Calculated properties

low-density a-InGaZnO4 (ρ = 4.75 g/cm³), Ga atom (bonded to 4 O; 3.43 Å from the defect) at an O vacancy holding two H (charge +2; as one H on metal and a hydroxyl; the missing O was bonded to 2 In, 1 Ga and 1 Zn; nearest metals Ga at 1.9 Å, In at 2.2 Å, In at 2.6 Å, Zn at 2.6 Å and Zn at 3.5 Å) by HSE06 on r²SCAN geometries (remark: such values missed their lab check; a learned potential made the glass) => ⁷¹Ga NMR quadrupolar coupling parameter C_Q 22.4 MHz